DFT results

| Formula | System | Functional | Remark | Nuclear quadrupole coupling constant C_Q of ¹⁷O [MHz] | Electric-field-gradient (EFG) asymmetry η |
|---|---|---|---|---|---|
| low-density amorphous InGaZnO4 (5.53 g/cm³) | O atom (bonded to 1 In, 1 Ga and 2 Zn at 1.85 to 2.14 Å), defect-free, quenched sample 3 | r²SCAN | such values missed their lab check; a learned potential made the glass | -2.04 | 0.76 |